At the PET-OMat-S (machine-learned potential) level, K₂Ta₂Se₃S (P3m1, no. 156) shows a lowest optical phonon at the zone centre (negative if imaginary) of 34.71 cm⁻¹.
At the SevenNet-l3i5+D3(BJ) (machine-learned potential) level, CsCdIrCl₆ (P312, no. 149) shows a lowest optical phonon at the zone centre (negative if imaginary) of 12.96 cm⁻¹.
At the PET-OMat-S (machine-learned potential) level, YAg₂Sb (P6₃/mmc, no. 194) shows a lowest optical phonon at the zone centre (negative if imaginary) of 59.12 cm⁻¹.
According to MACE-MPA-0 (machine-learned potential), ordered In₀.₈Ga₀.₂N (I4/m, no. 87) has a lowest optical phonon at the zone centre (negative if imaginary) of -149.9 cm⁻¹.
According to DFT-PBEsol, Ba₃GeO (Pm3̄m, no. 221) has a lowest optical phonon at the zone centre (negative if imaginary) of 20.73 cm⁻¹.
According to PET-OMAD-S (machine-learned potential), TiV2C2 (R-3m) has a lowest optical phonon at the zone centre (negative if imaginary) of 160.6 cm⁻¹.
At the SevenNet-0 (machine-learned potential) level, Mg₂GePbP₄ (I4̄, no. 82) shows a lowest optical phonon at the zone centre (negative if imaginary) of 77.39 cm⁻¹.
According to DFT-PBEsol, SiO₂ (P2₁/c, no. 14) (-3% biaxial strain in the (001) plane) has a lowest optical phonon at the zone centre (negative if imaginary) of 25.79 cm⁻¹, a mean electronic relative permittivity of 2.187 and a long-wavelength refractive index (mean over directions) of 1.479. In the lab, unstrained SiO2 (amorphous) shows an electronic permittivity of 2.13 (293 K, square of refractive index). In the lab, unstrained SiO2 (amorphous, vitreous silica) shows a refractive index of 1.45.
At the SevenNet-l3i5 (machine-learned potential) level, CaSnSeO₆ (P312, no. 149) shows a lowest optical phonon at the zone centre (negative if imaginary) of 122.0 cm⁻¹.
At the MACE-MPA-0 (machine-learned potential) level, LaPd₂Zn₂ (I4/mmm, no. 139) shows a lowest optical phonon at the zone centre (negative if imaginary) of 67.60 cm⁻¹.
At the MACE-MPA-0 (machine-learned potential) level, NbIr2Co (Amm2) shows a lowest optical phonon at the zone centre (negative if imaginary) of 94.60 cm⁻¹.
At the PET-OMat-S (machine-learned potential) level, TaVSi₃C₅ (P3m1, no. 156) shows a lowest optical phonon at the zone centre (negative if imaginary) of 54.91 cm⁻¹.
At the PET-MAD-S 1.6+D3(BJ) (machine-learned potential) level, C₄H₅BrIN₃ (P1̄, no. 2) shows a lowest optical phonon at the zone centre (negative if imaginary) of 40.03 cm⁻¹.
At the PET-MAD-S 1.6 (machine-learned potential) level, BaCaAg₂Te₂F₂ (P4mm, no. 99) shows a lowest optical phonon at the zone centre (negative if imaginary) of 52.71 cm⁻¹.
According to EAM (force field), Ni₃Pd (Imm2, no. 44) has a lowest optical phonon at the zone centre (negative if imaginary) of 97.85 cm⁻¹.
At the DFT-r2SCAN level, Sc₂Pd₃ZnSi₄ (P4̄m2, no. 115) shows a lowest optical phonon at the zone centre (negative if imaginary) of 79.89 cm⁻¹.
At the PET-MAD-S 1.6 (machine-learned potential) level, In₃Sb₂Te (P6₃/mmc, no. 194) shows a lowest optical phonon at the zone centre (negative if imaginary) of 15.38 cm⁻¹.
At the MEAM (force field) level, Ni5FeCo4 (P4/mmm) shows a lowest optical phonon at the zone centre (negative if imaginary) of 89.21 cm⁻¹.
At the MACE-MPA-0 (machine-learned potential) level, VGa₂ (Fddd, no. 70) shows a lowest optical phonon at the zone centre (negative if imaginary) of 54.81 cm⁻¹.
At the PET-MAD-S 1.6 (machine-learned potential) level, Mg₃Pb₄S₇ (R3̄m, no. 166) shows a lowest optical phonon at the zone centre (negative if imaginary) of 30.63 cm⁻¹.
According to SevenNet-l3i5+D3(BJ) (machine-learned potential), CO2 (P42/mnm) (at 4 GPa) has a lowest optical phonon at the zone centre (negative if imaginary) of 99.86 cm⁻¹.
According to PET-OMat-S (machine-learned potential), PdNi₂AgIn₂ (Cmmm, no. 65) has a lowest optical phonon at the zone centre (negative if imaginary) of 35.97 cm⁻¹.
At the DFT-PBEsol level, Sr2LaInTe4 (P2/m) shows a lowest optical phonon at the zone centre (negative if imaginary) of 39.04 cm⁻¹.
According to SevenNet-l3i5 (machine-learned potential), Au3Cu4In2 (C2/m) has a lowest optical phonon at the zone centre (negative if imaginary) of 29.42 cm⁻¹.